Calculated properties

Zn2LaAs2 (P-3m1, trigonal) | hybrid DFT (HSE06) | lowest optical phonon at the zone centre (negative if imaginary): 80.90 cm⁻¹
MgScZnSn (F-43m) | DFT (r2SCAN) | volume: 20.3 Å³ per atom
cristobalite-type AlPO4 (I-4), +1.5% uniaxial strain along [100] | hybrid DFT (HSE06) (remark: doubtful: two programs disagree under PBEsol) | mean distance to the nearest neighbour: 1.554 Å | shortest distance from P to its first shell of neighbours: 1.518 Å | longest distance from P to its first shell of neighbours: 1.519 Å
Al5As3Bi2 (R3m, rhombohedral), in the unit cell of Al5As3Sb2 | MACE-MPA-0 (machine-learned potential) (remark: without LO-TO splitting) | highest zone-center phonon frequency: 376 cm⁻¹